compound  system  functional  remark  difference in mean electrostatic potential at the atomic sites (layer 5 minus layer 4, counted from the bottom) [mV]  sheet density of electrons donated by layer 4 to layer 5 above [×10¹² cm⁻²]  difference in mean electrostatic potential at the atomic sites (layer 6 minus layer 5, counted from the bottom) [mV]  sheet density of electrons donated by layer 5 to layer 6 above [×10¹² cm⁻²]  difference in mean electrostatic potential at the atomic sites (layer 7 minus layer 6, counted from the bottom) [mV]  sheet density of electrons donated by layer 6 to layer 7 above [×10¹² cm⁻²]
multilayer WSe2 with 8 layers in the AbA-BcB-CaC-AbA-BcB-CaC-AbA-BcB configuration  stacking listed bottom to top, anions in uppercase  r2SCAN+rVV10  not checked against measurements  -49.1  1.45  -49.1  1.45  -49.1  1.44